Simulation summary

At the rev-vdW-DF2 level, the band of the O-H stretch of weakly hydrogen-bonded OH bonded to Si (the higher in wavenumber of 2 such; 2 modes per cell) at the reacting site before the step O-H* + HfCp2Me2 → O-Hf(C5H5)2Me* + CH4 on α-cristobalite SiO2(101) with 4.9 single silanols per nm² (1.6 nm² cell) (remark: such values missed their lab check in r2SCAN+rVV10) shows a harmonic band position averaged over modes with intensities as weights of 3621 cm^-1. At the HSE06 at r2SCAN's lattice level, a defect pair of a vanadium atom occupying a silicon lattice site and a silicon-on-carbon antisite defect in 4H-SiC (4H polytype, charge +3, Cs symmetry, local vibrational mode: the highest of 4, mainly a stretch of C-Si) (remark: may lie within the host's longitudinal optical band) shows a harmonic vibrational wavenumber of 997 cm^-1. At the PBEsol level, the band of the antisymmetric Si-H stretch of SiH2 bonded to two Ge (one mode per cell) at the reacting site before the step SiH2* → Si* + H2(g) (bridging the two atoms of one dimer (Ge and Ge)) on otherwise H-terminated Si(001)(2×1) capped by a single Ge layer (lateral cell size 2.4 nm²) shows an ω_harm of 2152 cm^-1. At the r2SCAN+rVV10 level, the band of the rock of NH2 bonded to Si (mixed with the motion of the slab's own bonds; 7 modes per cell) at the reacting site before the step N-H* + MoCl5 → N-MoCl4* + HCl on NH2/NH-terminated β-Si3N4(0001) (6.0 NH2 nm⁻², 6.0 NH nm⁻²) (lateral cell size 1.5 nm²) (remark: such values missed their lab check in r2SCAN+rVV10) shows a harmonic band position averaged over modes with intensities as weights of 877 cm^-1 and a harmonic frequency with H replaced by D of 702 cm^-1. At the HSE06 at r2SCAN's lattice level, O_i in InP (charge 0, C1 but nearly Cs symmetry, local vibrational mode: the 2nd highest of 5 found about its light atoms) (remark: the defect has a further local mode, which wasn't calculated) shows a harmonic vibrational frequency (64-site supercell, single k-point) of 397 cm^-1. According to PBEsol at r2SCAN's lattice, Mg on Al's site next to interstitial H in rhombohedral LaAlO3 [R-3c] (charge -2, C1 symmetry, local vibrational mode: the 2nd highest of 3) (remark: may depend on the cell's size and k-points) has a harmonic vibrational wavenumber of 1071 cm^-1. At the rev-vdW-DF2 level, the band of the antisymmetric Al-N stretch of NH bonded to three Al (9 modes per cell) on AlN(10-10), with one NH2 on each top Al and one H on each top N (0.9 nm² cell) shows a harmonic band position averaged over modes with intensities as weights of 645 cm^-1. At the HSE06 at r2SCAN's lattice level, V_Cd–F_Te in CdTe (charge -1, Cs symmetry, local vibrational mode: the highest of 2, an asymmetric Cd-F-Cd stretch) shows a harmonic vibrational frequency (64-site supercell, single k-point) of 331 cm^-1. According to PBEsol, the band of the N-Si stretch of Si bonded to three C and N (mixed with the Ti-N stretch of N bonded to Si and five Ti; motion of the slab's own bonds; one mode per cell) at the reacting site after the step SiMe3Cl → SiMe3* + Cl* on clean TiN(100) (lateral cell size 1.2 nm²) (remark: such values missed their lab check in r2SCAN+rVV10; the product may have lower forms) has an ω_harm of 733 cm^-1. According to PBEsol at r2SCAN's lattice, interstitial H next to interstitial O in cubic Y2O3 [Ia-3] (charge +1, C1 symmetry, local vibrational mode: the highest of 4, mainly a stretch of O-H) (remark: the structure may be metastable in r2SCAN; rough, as the stretch pulls hard on its neighbours) has a harmonic vibrational wavenumber of 3060 cm^-1. At the RPBE at r2SCAN's lattice level, F_i–P_N in GaN (charge +1, Cs symmetry, local vibrational mode: the 2nd highest of 4, mainly a stretch of Ga-P, in a phonon gap) (remark: its lab check passed, but had no case like this) shows a harmonic vibrational wavenumber of 479 cm^-1. At the r2SCAN level, F_O–C_O in o-HfO2 [#29] (charge +1, at a 3-fold site of O, C1 symmetry, local vibrational mode: the only one, an asymmetric Hf-C-Hf stretch) (remark: its lab check passed, but had no case like this; the structure may be metastable in r2SCAN; may lie within the host's longitudinal optical band) shows a harmonic vibrational wavenumber of 826 cm^-1, a harmonic vibrational frequency (96-site supercell, single k-point) of 830 cm^-1 and a harmonic LVM frequency (defect carbon as ¹³C instead of ¹²C) of 801 cm^-1.